amorphous InGaZnO4 (cooled at 270 K/ps), O atom (bonded to 3 Ga; 3.04 Å from the defect) at interstitial H (charge -1; as H on metal; nearest metals Zn at 1.6 Å, In at 2.1 Å, Ga at 2.3 Å, Ga at 2.9 Å and Ga at 3.0 Å)
functional: DFT (r2SCAN)
remark: not checked against measurements; a learned potential made the glass; usually not the lowest form at this charge; without the cell's charged background, about 0.2 eV higher per unit of positive charge; with the core hole its sign may differ
initial-state contribution to the O 1s binding energy shift from the average over O atoms in the defect-free film: 0.21 eV
defect-induced initial-state shift in the O 1s binding energy of the same atom: 0.11 eV